Compound & Space group & Case & Method & Result & lab value \\
\hline
Fe$_8$Nb$_3$Zr & P3m1 & double counting: fixed, bands: r2scan, kelvin: 600 & r2SCAN+DMFT at 600 K with a fixed double counting & relative DMFT spectral weight of the magnetic ions at the poorer gap edge (taken as 0 for no gap or a gap set by a wide band) 0.00 % & - \\
Mn7Al19 & P-3m1 & (10-10) surface & r²SCAN & specific surface energy 1.34 J/m2 & - \\
BiRaO$_3$ & R-3 & - & r²SCAN & cell volume per atom 17.1 Å³/atom & - \\
Bi & R-3c & - & r2SCAN+rVV10 & mass per unit volume 10.19 g/cm3; ΔE vs. competing phases 102 meV/atom; cohesion energy 2.42 eV/atom; total DOS at the Fermi energy 0.32 per eV per atom & Bi (R-3m): density = 9.747 g/cm³ (at STP), cohesive energy = 47.8 kcal/mol (at 0 K) \\